DFT results

With DFT-HSE06, we obtain for C replacing Se (CSe) in triclinic Ge4SeS3 (P-1, triclinic) (an ordered alloy) (remark: this charge state isn't settled) a r_min(C–Ge), charge state q = 0 of 1.95 Å, a distance of the C atom from the lattice site, charge 0 of 0.39 Å, a r_min(C–Ge), charge state q = -2 of 2.03 Å and a distance of the C atom from the lattice site, charge -2 of 0.27 Å.